Simulation summary

Task: estimate the DFT-PBE result for FeIrMn2 intermetallic [Fm-3m, No. 225].
Answer: density of states within about 0.4 eV of the Fermi energy 1.007 states/eV per atom, degree of spin polarisation around EF 66.19 % and largest local magnetic moment (spin contribution) 2.677 μ_B

Q: What does DFT-PBEsol give for ordered In0.6Al0.4As0.8Sb0.2 [Cm, No. 8]?
A: The a is 7.355 Å, the lattice parameter b is 4.247 Å and the c-axis lattice parameter is 17.63 Å.

Q: What does DFT-PBE give for HfNbCN [R3m, No. 160]?
A: The E_f is -1.11 eV per atom.

Task: estimate the DFT-r2SCAN result for orthorhombic platinum monosilicide (100) [Pnma, No. 62] (thickness t = 8.4 Å) (remark: doubtful).
Answer: density of states within about 0.2 eV of the Fermi energy 0.317 states/eV per atom

Q: What does DFT-PBE give for Nb substituting for W in HfWN2 [P-6m2] (25% Nb)?
A: The a is 2.962 Å, the c-axis lattice parameter is 5.883 Å, the average distance from the dopant site to its 6 nearest neighbors is 2.198 Å and the relative change in mean atomic volume is 0.596 %.

Q: What does PBE0 give for AlIn2BN4 [Cm]?
A: The theoretical Eg is 2.32 eV.

Q: What does SevenNet-0 (machine-learned potential) give for ordered GaP0.2As0.4Sb0.4 (11-20) [R3m, No. 160] (thickness t = 8.2 Å)?
A: The surface energy σ is 0.42 J m⁻².

Task: estimate the HSEsol result for a sheet of ZrTiN2Cl2 [P2/m] (1 layer).
Answer: theoretical Eg 2.12 eV

Q: What does r2SCAN+rVV10 give for a 2D sheet of GeSb2Se2Te2 [R3m, No. 160] (2 layers thick) (remark: doubtful)?
A: The IP is 4.76 eV.

Q: What does PBEsol+D3(BJ) give for a sheet of Bi2Te2Se (remark: doubtful)?
A: The IP is 5.88 eV.

Task: estimate the AM05 result for the (111) surface of fluorite-type CoSi2 [Fm-3m] (12.3 Å film) (remark: doubtful: it includes the strain energy of another functional's geometry).
Answer: surface energy σ 1.79 J m⁻²

Q: What does SevenNet-l3i5 (machine-learned potential) give for the praseodymium iron gallium antimonide PrFe2GaSb [I4mm, No. 107] (remark: doubtful: it relaxed to a cell whose proportions differ from the given one's by over 8%; without LO-TO splitting)?
A: The highest optical phonon frequency at Γ is 242 cm^-1.